| crystal | symmetry | system | method | ionization energy [eV] |
|---|---|---|---|---|
| monoclinic Cu₂ZnSiO₄(010) surface | C2/m, no. 12 | slab thickness = 4.2 Å | HSE | 5.56 |